DFT results

formula	symmetry	system	theory	remark	result
antipolar orthorhombic (Pbca) ZrO2 with Gd on 12.5% of the cation sites and Ta on 12.5% of the cation sites	-	stress-free, one quasi-random Zr24Gd4Ta4O64 cell	HSE06 on r2SCAN+rVV10 geometries	not checked against measurements; 4f levels left out	highest occupied level relative to that of the polar Pca2_1 phase, aligned at the anions -0.01 eV; E$_{CBM}$ − E$_{CBM}$(polar Pca21 phase), aligned at the anions -0.19 eV
second transition state in the aqueous cleavage of the Zr-O bond of Zr(OH)3-OSi(OH)3 (a cluster model of a silicate of Zr) by H2O2 (keeping its O-O bond)	-	3 further explicit waters, etchant at 1 mol/L, a path on which the metal first binds the new group; at this point: 3 H transfers	ωB97M-V/SMD//B3LYP-D4	-	Wiberg bond index of the Zr–O bond to the leaving group 0.65; IAO charge on the central Zr atom 1.72 e; leaving-oxygen IAO charge -0.99 e
reaction NiCp2(g) + 3 SiH2Cl2(g) → NiSi(s) + 2 SiCl2(g) + 5 C2H2(g) + 2 H2(g) + 2 HCl(g)	-	-	optB88-vdW//rev-vdW-DF2	this method missed its lab check, putting depositions too far uphill	ΔE$_{elec}$ of reaction 12.68 eV; ΔG at 200 °C with each gas at 1 bar 7.00 eV; ΔG at 300 °C with each gas at 1 bar 5.94 eV; ΔG at 400 °C with each gas at 1 bar 4.88 eV
reaction Mo((CH3)3CN)2N* → Mo((CH3)3CN)N* + (CH3)3CN* on Mo/N-terminated β-Mo2N(001)	-	-	r2SCAN+rVV10//rev-vdW-DF2	this method puts whole depositions too far uphill; the program warned about an electronic state	energy of reaction with all species adsorbed separately 0.36 eV
bare wurtzite ZnO(10-10)	-	Hf atom (in C6H18HfN3; bonded to 3 N, and to 2 O of the surface) of the adsorbed product of the step Hf(NMe2)4 → Hf(NMe2)3* + NMe2*, coverage 0.75 per nm²	r2SCAN+rVV10	the product may have lower forms	shortest Hf–N bond length 2.04 Å; longest Hf–N bond 2.23 Å; d$_{min}$(Hf_ads–O_surf) 2.03 Å; d$_{max}$(Hf–O) to the surface 2.11 Å; Δz above the uppermost heavy atom of the adsorbate-free surface 1.6 Å
copper dibromide	No. 12	-	RPBE//rev-vdW-DF2	not checked against measurements; has imaginary modes; open d shells are described poorly without a U	Gibbs free energy of formation at 200 °C from solid Cu and Br$_{2}$ gas at 1 bar (harmonic approximation) -0.055 eV/atom; Gibbs free energy of formation at 300 °C from solid Cu and Br$_{2}$ gas at 1 bar (harmonic approximation) -0.012 eV/atom; Gibbs free energy of formation at 400 °C from solid Cu and Br$_{2}$ gas at 1 bar (harmonic approximation) 0.030 eV/atom
amorphous In-Zn oxide (In:Zn = 1:3)	-	Zn atom (with a share of the trapped electrons; neighbours O at 1.90, 1.94 and 1.99 Å; nearest metal In at 2.66 Å; 2.36 Å from the defect) at interstitial H (charge -1; as a hydroxyl; nearest metals Zn at 2.4 Å, Zn at 2.4 Å, In at 2.5 Å, In at 2.6 Å and Zn at 3.4 Å)	LAK on r2SCAN geometries	such values missed their lab check; a learned potential made the glass; it may ionize in a larger cell; metals trap two of the electrons, and in HSE06 such forms are almost never as stable as charge +1	⁶⁷Zn quadrupole coupling C_Q (eQV_zz/h) 34.7 MHz; EFG tensor asymmetry 0.18
gaseous MgC16H34N4, the monomer of Mg2(iPr-amd)4	-	from the crystal with space group C2/c, 2 formula units per primitive cell	rev-vdW-DF2	-	molecular dipole moment 0.07 D
SiH(NMe2)3 adsorbed on amorphous InGaZnO4 with 6.9 OH per nm²	-	coverage 0.86 per nm², reacted: split into SiC6H18N3 (on O) and H (on Ga), 1 Si-H bond opened	r2SCAN+rVV10	not checked against measurements; one small patch, and a learned potential made the glass; the surface is metastable, as it has a lower form; other products may be lower	energy of reactive adsorption from the gas phase, negative for exothermic adsorption -2.26 eV
bare Ir(111)	-	C atom (bonded to H and 2 C, and to 2 Ir of the surface) of intact adsorbed (1,3-cyclohexadiene)(methylcyclopentadienyl)iridium, coverage 0.98 per nm²	r2SCAN ΔSCF on r2SCAN+rVV10 geometries	not checked against measurements; partly dissociated, with a bond stretched by over 18%	core-level C 1s binding-energy shift (relative to C bonded to H, 2 C and Ir in gaseous Ir(MeCp)(chd), 1.42, 1.43 and 2.27 Å from its heavy neighbours, after adding the adsorbate-free surface's work function) 0.29 eV; initial-state part of the C 1s shift (relative to C bonded to H, 2 C and Ir in gaseous Ir(MeCp)(chd), 1.42, 1.43 and 2.27 Å from its heavy neighbours, after adding the adsorbate-free surface's work function) 2.86 eV; final-state (screening) part of the C 1s shift (relative to C bonded to H, 2 C and Ir in gaseous Ir(MeCp)(chd), 1.42, 1.43 and 2.27 Å from its heavy neighbours, after adding the adsorbate-free surface's work function) -2.57 eV
BMe3 adsorbed on bare CoSi2(111), ending in a Si-Co-Si trilayer	-	intact molecule, surface coverage 0.91 nm^-2	r2SCAN+rVV10	-	distortion energy of the surface on adsorption 0.00 eV; adsorbate distortion energy 0.01 eV; interaction energy of the deformed adsorbate and surface -0.40 eV; dispersion component of the adsorption energy from the nonlocal correlation functional -0.28 eV
gaseous RuCp(allyl)⁻	-	anion of: (allyl)(cyclopentadienyl)ruthenium	ωB97M-V//ωB97X-D3(BJ)	-	multiplicity of the electronic ground state 2
Si$_{0.5}$Ge$_{0.5}$(100)-(2×1):Cl (one Cl per dimer atom)	-	etch step (*Ge)SiCl3 → *GeCl + SiCl2(g) (SiCl2 leaving; once the site has reacted with 2 Cl2), at the Si that starts bonded to Cl at 2.07, Cl at 2.07, Cl at 2.08, Cl at 2.69 and Ge at 2.55 Å, whose 2.07 Å bond breaks, whose 2.55 Å bond breaks, 1.22 nm² cell	HSE06-D3(BJ)//r2SCAN+rVV10 with a ωB97M-V cluster correction	r2SCAN+rVV10 missed its lab check on barriers; includes the strain of a crowded layer; may include the relief of strain in an etched pit; one random arrangement of the alloy; other bonds change too	reverse barrier from the adsorbed products 0.23 eV
unsupported 6-cation-layer (001) slab cleaved from ferroelectric o-HfO$_{2}$ (Pca21)	-	c is the polar axis, NH on O sites at 2 per 26 Å² on each surface, faces assigned from the as-cleaved polarization	HSE06 on r2SCAN+rVV10 geometries	not checked against measurements; the film left that phase as it relaxed, and what it became depends on the search; rough, as the bare film leaves this phase	ΔE$_{rxn}$ of the bare slab with NH$_{3}$, evolving H$_{2}$O, per O exchanged for NH (negative if exothermic) 0.991 eV
a-Si$_{3}$N$_{4}$ slab terminated by NH$_{2}$ (4.3 nm⁻²) and NH (4.3 nm⁻²)	-	reaction N-H* + HfI4 → N-HfI3* + HI, 1.16 nm² supercell, gas pressure 10 Pa	transition-state theory on ωB97M-V//r2SCAN+rVV10	r2SCAN+rVV10 missed its lab check on sticking probabilities; includes a surface proton's move; its edge-sharing tetrahedra may be unusually reactive; one patch of a glass that a learned potential made; the slab has a lower form	k$_{B}$ T² d ln k/dT for the reaction from the adsorbed state at 250 °C 1.00 eV; log10 of the first-order rate constant for reaction of the adsorbed species, in s⁻¹, at 250 °C 2.1
Si(001)-(2×1):H surface	-	band of the Ge-H stretch of GeH bonded to three Si (one mode per cell) at the reacting site before the step BH3(g) + H* → BH2* + H2(g) (at a surface Ge atom next to Si), cell area 2.4 nm²	rev-vdW-DF2	-	d$_{avg}$ of the bonds involved in the stretching mode 1.553 Å
4H-carborundum	No. 186	vacancy-H pair (V$_{C}$–H$_{i}$), 4H polytype, charge 0, spin 1/2, on the quasi-cubic site of C, about Cs symmetry, nucleus: Si with 1 H at 1.56 Å and 3 C at 1.86 to 1.88 Å, 3.26 Å from the atom with the most spin	r2SCAN on HSE06 geometries	the isotropic part lacks core polarization	A$_{iso}$(²⁹Si) -171 MHz; ²⁹Si anisotropic HFCC A$_{aniso}$ (A∥ = A$_{iso}$ + 2A_aniso) -22.5 MHz
yttrium–titanium co-doped tetragonal HfO$_{2}$ (P42/nmc), on 6.25% and 3.12% of cation sites respectively, with 1.56% of O sites vacant as compensation	-	σ = 0, single SQS configuration, Hf$_{29}$Y$_{2}$TiO$_{63}$	HSE06 on r2SCAN+rVV10 geometries	not checked against measurements	theoretical bandgap (counting any defect levels) 5.37 eV
the gas-phase oxidative addition Ir(Me-amd)(CO) + NH3 → IrH(Me-amd)(NH2)(CO)	-	Me-amd: N,N'-dimethylacetamidinate	ωB97X-D3(BJ)	-	Hirshfeld charge of the iridium atom in the product 0.21 e
anatase titanium(IV) oxide	-	Cl hopping between interstitial positions, path: the lowest for long-range travel within one plane, charge +1	HSE06	a rival form or path lies close; a loosely converged saddle; not checked against measurements	pressure derivative of the migration barrier, dE_m/dP 4.0 Å³; rate of change of the diffusion barrier with equibiaxial tensile strain in the (001) plane 5 meV/%; lowest (signed) strain coefficient of the migration energy among orientations, under uniaxial tension along [100] -149 meV/%; largest (most positive) strain coefficient of the migration energy among orientations, under uniaxial tension along [100] 153 meV/%
the aqueous cleavage of the Si-O bond of Si(OSiH3)F2-OSiH3 (a cluster model of SiO2) by water (helped by H2PO4⁻)	-	3 further explicit waters, etchant at 1 mol/L, associative path	PBE0-D3(BJ)/SMD//B3LYP-D4	this method missed its lab check	Gibbs free energy of association of the separated reactants into the reactant complex at 25 °C 27.4 kJ/mol; ΔG$_{TS1}$ relative to the sum of the isolated reactants (Si–O bond making, T = 25 °C) 44.8 kJ/mol; relative Gibbs energy of intermediate 1 (adduct, 25 °C, separated reactants = 0) 24.4 kJ/mol; second-intermediate free energy referenced to the free reactants (adduct, 25 °C) 16.8 kJ/mol; Gibbs free energy of the third intermediate (adduct) relative to the separated reactants at 25 °C 36.7 kJ/mol; Gibbs free energy change at 25 °C on going from the separated reactants to transition state 4 (breaking of the Si-O bond) 40.7 kJ/mol
process CHF$_{2}$CF$_{2}$CH$_{2}$F(g) + e⁻ → CHF$_{2}$CFCH$_{2}$F(g) + F⁺(g) + 2e⁻	-	parent molecule: 1,1,2,2,3-pentafluoropropane	ωB97M-V//ωB97X-D3(BJ)	-	minimum energy thermochemically required for the reaction at 0 K 22.47 eV
gas-phase reaction Hf(vinyl)Cl3 → HfHCl3 + C2H2	-	-	PBE0-D3(BJ)	-	size of the imaginary frequency along the reaction coordinate at the transition state 147 1/cm; transition-state C-H bond length (bond being broken) 2.017 Å; transition-state Hf-C bond length (bond being broken) 2.498 Å; r‡(Hf···H), forming 1.832 Å
Al(CH$_{3}$CH(CH$_{2}$)CH$_{3}$)Br* → Al(CH$_{3}$CH(CH$_{2}$)CH$_{3}$)* + Br* on the Al/Sc-terminated Al$_{3}$Sc(111) surface	-	-	RPBE//rev-vdW-DF2	this method puts whole depositions too far uphill	energy of reaction with all species adsorbed separately -0.06 eV
zinc-blende InP	F-43m	interstitial Cu, charge +1	PBEsol	-	Cu–P interatomic distance (3 closest P neighbours) 2.39 Å; Cu–In interatomic distance (3 closest In neighbours) 2.79 Å; separation between copper and its 4th closest neighboring phosphorus atom 3.18 Å; interatomic distance r between Cu and its 4th–6th closest In atoms 3.39 Å
gas-phase reaction HfCp2Cl2 + SiH3OH → Hf(OSiH3)CpCl2 + CpH	-	second reactant: a molecular model of a lone silanol, in its smallest model; surface modeled: silica	ωB97X-D3(BJ)	-	Hf–O internuclear separation for the new bond in the first-listed product 1.93 Å; Hf-O Mayer BO (bond formed, product 1) 1.04; Hf Hirshfeld charge (first product) 0.64 e; H-C distance (new bond, second product) 1.11 Å; H-C Mayer BO (bond formed, product 2) 0.92
electron-impact ion-pair formation from gas-phase PCl$_{2}$(SH) giving PCl(SH)⁺ and Cl⁻	-	-	r2SCAN-D4//ωB97X-D3(BJ)	not checked against measurements	minimum energy thermochemically required for the reaction at 0 K 7.62 eV
gas-phase dissociative ionization e⁻ + GaCpMe → GaMe + Cp⁺ + 2 e⁻	-	-	r2SCAN-D4//ωB97X-D3(BJ)	not checked against measurements	minimum energy thermochemically required for the reaction at 0 K 9.56 eV
bare TiSi$_{2}$ (001) substrate (C54 phase)	-	C atom (bonded to O and W, and to Ti of the surface) of intact adsorbed W(CO)6, adsorption density 0.64 nm⁻²	r2SCAN ΔSCF on r2SCAN+rVV10 geometries	its lab check passed, but had no case like this; the thin slab distorts; the surface is metastable, as it has a lower form; at best metastable, as a reacted form is lower	C 1s binding energy (referenced to the Fermi level, calibrated to one measured line) 285.56 eV
bare (110) face of tungsten	-	reaction SiMe2(nBu)(NMe2) → SiMe2(nBu)* + NMe2* (SiMe2(nBu)(NMe2) = butyl(dimethylamino)dimethylsilane), 1.13 nm² supercell, gas pressure 10 Pa	transition-state theory on rev-vdW-DF2//r2SCAN+rVV10	this method missed its lab check on sticking probabilities; a lower path may exist; crowded by its periodic images; the product can fall back, so it assumes a further step that takes 1 s; with estimated vibrations	common logarithm of the net per-site reaction rate in s⁻¹ at 150 °C, competition from other reactions ignored 3.6; common logarithm of the net per-site reaction rate in s⁻¹ at 250 °C, competition from other reactions ignored 0.1; common logarithm of the net per-site reaction rate in s⁻¹ at 350 °C, competition from other reactions ignored -2.7; common logarithm of the net per-site reaction rate in s⁻¹ at 450 °C, competition from other reactions ignored -4.7
pentatitanium trisilicide	No. 193	Ag diffusing by the vacancy mechanism, replacing titanium, with a titanium-site vacancy as its partner	r2SCAN	this method missed its lab check	activation energy for diffusion with a frozen-in vacancy concentration 2.57 eV
CH$_{3}$CH(CH$_{3}$)CH(CH$_{3}$)CH$_{3}$ on Ru(10-15)	-	-	detailed balance with unit sticking on optB88-vdW//rev-vdW-DF2	the same calculation in rev-vdW-DF2 missed its lab check on binding energies	log10(k$_{des}$/s⁻¹) at 200 °C 6.6; log10(k$_{des}$/s⁻¹) at 300 °C 8.3; log10(k$_{des}$/s⁻¹) at 400 °C 9.5